First-principles data

La2FeRhGe4 (lanthanum iron rhodium germanide) (Amm2) (+1.5% biaxial strain in the (010) plane) was studied in r2SCAN meta-GGA (remark: doubtful: the average over energy may be far from the value at the Fermi level itself, and can even change the other way), where its density of states within about 0.2 eV of the Fermi level equals 0.419 states/eV per atom.

Cu3Au-type PdCu3 was studied in r2SCAN meta-GGA, where its density of states within about 0.2 eV of the Fermi level equals 0.365 states/eV per atom, its mean Fermi velocity equals 7.305 10⁵ m/s, its shear modulus (Hill average) equals 53.13 GPa, its Young's modulus (Hill average) equals 144.3 GPa, its elastic constant C11 equals 206.7 GPa and its elastic constant C12 equals 150.5 GPa.

Within mBEEF, Ti2MnRh2AuGa2 (P-4m2) is found to have a density of states within about 0.2 eV of the Fermi level of 0.405 states/eV per atom.

Within DFT (PBEsol), VWGe (vanadium tungsten germanide) (P4/nmm) is found to have a density of states within about 0.2 eV of the Fermi level of 0.943 states/eV per atom.